MgPtRhSc (F4̄3m)
functional: HSE06
remark: doubtful
DOS near EF (about ±0.2 eV): 0.295 states/eV per atom

AgAl₇Ca₂ (P4mm)
functional: r2SCAN+SOC
DOS near EF (about ±0.2 eV): 0.213 states/eV per atom

C₂In₃ (R3̄m)
functional: WC
DOS near EF (about ±0.2 eV): 0.476 states/eV per atom

AuInPd2 (Pmm2)
functional: PBEsol
DOS near EF (about ±0.2 eV): 0.368 states/eV per atom
mean carrier speed at the Fermi energy: 6.932 10⁵ m/s
Voigt–Reuss–Hill shear modulus: 36.65 GPa
Hill-averaged Young's modulus: 101.9 GPa
unscreened plasma energy averaged over polarisation directions: 6.042 eV
orientation-averaged ρλ product: 11.37 10⁻¹⁶ Ω m²

CoHfRuSc (F4̄3m)
functional: HISS+SOC
DOS near EF (about ±0.2 eV): 0.130 states/eV per atom

MoPtRuTa (Pmmm)
functional: PBEsol
DOS near EF (about ±0.2 eV): 0.729 states/eV per atom
mean carrier speed at the Fermi energy: 5.713 10⁵ m/s
Voigt–Reuss–Hill shear modulus: 137.7 GPa
Hill-averaged Young's modulus: 356.7 GPa
unscreened plasma energy averaged over polarisation directions: 7.060 eV
orientation-averaged ρλ product: 6.511 10⁻¹⁶ Ω m²

MgPt₆Sn (P4/mmm)
functional: HSE03+SOC
DOS near EF (about ±0.2 eV): 0.565 states/eV per atom

Al₄Pt₂Ru (R3̄m), +1% [0001] uniaxial strain
functional: HSE06
DOS near EF (about ±0.2 eV): 0.205 states/eV per atom
energy relative to the unstrained structure: 1.202 meV/atom
longitudinal stress in uniaxial tension (+) or compression (−): 2.478 GPa

LiNi₅ (P4/mmm)
functional: HSE06
DOS near EF (about ±0.2 eV): 0.399 states/eV per atom
spin polarisation near the Fermi level: -47.64 %
maximum atom-resolved spin moment: 1.058 Bohr magnetons

Ru2PtAl3 (Cmmm)
functional: LDA
DOS near EF (about ±0.2 eV): 0.272 states/eV per atom

InO₂SeZr₄ (P6̄m2)
functional: r2SCAN+rVV10
DOS near EF (about ±0.2 eV): 0.617 states/eV per atom

Ti5Te (C2/m), on the lattice of Zr5Te
functional: HSE06
remark: doubtful: it relaxed to a cell whose proportions differ from the given one's by over 8%
DOS near EF (about ±0.2 eV): 0.625 states/eV per atom

Al2BiSbTe4 (P2/m), on the lattice of Al2BiAsTe4
functional: HSE06
DOS near EF (about ±0.2 eV): 0.344 states/eV per atom

AuCa₂Co₃ (R3̄m), ε_biax = +2% in the (101̄0) plane, all other strains zero
functional: r2SCAN
DOS near EF (about ±0.2 eV): 0.577 states/eV per atom
spin polarisation near the Fermi level: -55.36 %
maximum atom-resolved spin moment: 1.728 Bohr magnetons
energy relative to the unstrained structure: 7.593 meV/atom
mean in-plane normal stress in the tension-positive convention: 3.310 GPa

PTi₂ (P6̄2m)
functional: LDA
DOS near EF (about ±0.2 eV): 1.024 states/eV per atom

NbNi2Ga (P4/mmm)
functional: vdW-DF-cx
DOS near EF (about ±0.2 eV): 0.686 states/eV per atom
mean carrier speed at the Fermi energy: 4.532 10⁵ m/s